Simulation summary

We ran r2SCAN on Mn substitution for Cu at the (112)[1-10] symmetric tilt GB in CuAl$_{2}$ (θ phase) (substitutional at the most compressed Cu site, one solute per 0.83 nm²) (remark: not checked against measurements) and found that its E$_{seg}$ relative to a substitutional site in bulk CuAl$_{2}$ (negative if bound) is -0.02 eV.

We ran transition-state theory on rev-vdW-DF2//r²SCAN+rVV10 on the reaction [C4H9S]* + Hf(NO3)4 → NO3* + [C4H9S]Hf(NO3)3 at a full inhibitor layer of butanethiol (bound by BuSH → C4H9S* + ½ H2; 5.7 per nm²) on Ru (0001), bare (lateral cell area 1.57 nm², under 10 Pa of gas) (remark: not checked against measurements; from a constrained structure, not a true saddle; the adsorbed precursor is ionized, so this holds only at about one per cell; with estimated vibrations) and found that its decadic logarithm of the rate coefficient in s⁻¹ for reaction out of the adsorbed state at 250 °C is -31.1.

We ran r2SCAN on a Zn atom (bonded to 4 O; 3.73 Å from the defect) at an O vacancy (charge 0; the missing O was bonded to 1 In, 1 Ga and 1 Zn; nearest metals Zn at 1.5 Å, Ga at 1.7 Å, In at 2.1 Å, Ga at 2.9 Å and Zn at 3.5 Å) in In-Ga-Zn oxide (amorphous, 2:1:1 metal atomic ratio) (remark: not checked against measurements; a learned potential made the glass; with the core hole its sign may differ) and found that its initial-state Zn 1s core-level shift (CLS) from the mean Zn binding energy in the defect-free film is -0.16 eV and its initial-state Zn 1s core-level shift (CLS) from the same atom's binding energy in the pristine structure is 0.01 eV.

We ran HSE06 on r²SCAN geometries on InGaZnO$_{4}$ in the R3m structure with 11.1% Nb occupancy of the Ga positions (dopant density 1.4×10²¹ cm⁻³) (crystal with separate Ga and Zn layers, neutral dopants in a periodic supercell, undoped r2SCAN lattice parameters, C$_{s}$ site symmetry, without SOC) (remark: not checked against measurements; another form is close in energy, and other methods may prefer it) and found that its computed mean energy of the majority-spin Nb d level in the gap (above the valence band edge) is 2.88 eV, its computed bottom of the majority-spin Nb d level in the gap (above the valence band edge) is 2.88 eV, its computed top of the majority-spin Nb d level in the gap (above the valence band edge) is 2.89 eV, its filling of the majority-spin Nb d level in the gap is 100 % and its share on Nb of the majority-spin Nb d level in the gap is 76 %.

When Al(CH$_{3}$)$_{2}$Br adsorbed on the Al/Sc termination of Al$_{3}$Sc(111) is calculated with optB88-vdW//rev-vdW-DF2 (remark: the same calculation in rev-vdW-DF2 missed its lab check on binding energies; some starts fell apart, so it may be short-lived), the harmonic Gibbs free energy of adsorption at 10 Pa and 200 °C is -0.17 eV, the harmonic Gibbs free energy of adsorption at 10 Pa and 300 °C is 0.09 eV and the harmonic Gibbs free energy of adsorption at 10 Pa and 400 °C is 0.36 eV.

When P at the Ru(0001)/TiN(111) coincidence interface with N-terminated TiN (one solute per 1.01 nm² of interface, lattice-matched at 16:13 surface cells with a 13.9° twist, mismatch strain of 0.3% and 0.3% taken up by TiN) is calculated with r2SCAN (remark: not checked against measurements; an idealized interface, with no sites tried inside the TiN), the segregation energy at the most stable site, relative to a substitutional site in bulk Ru (negative = favorable segregation) is -0.78 eV.

We ran r²SCAN+rVV10 on Cu(111) + 13.7 F/nm² (adsorbed on the bare surface) (A = 0.66 nm² per surface cell) (remark: a rebuilt layer, which a real surface needn't reach; from a provisional projection) and found that its mean ICOHP of the intact Cu–Cu back bonds before modification, for surface Cu bonded to 1 F of the added atoms is -0.85 eV and its ⟨ICOHP⟩ of intact Cu–Cu backbonds, after modification, surface Cu with 1 added F is -0.82 eV.

We ran RPBE ΔSCF on r²SCAN+rVV10 geometries on a C atom (bonded to H, 2 C and Mg; one of 4 alike) of intact adsorbed MgCp2 on pristine RuAl(110) (adsorbate coverage of 1.00 per nm²) (remark: its lab check passed, but had no case like this; partly dissociated, with a bond stretched by over 18%; at best metastable, as a reacted form is lower) and found that its Fermi-referenced C 1s XPS binding energy calibrated to a single measured peak is 284.07 eV.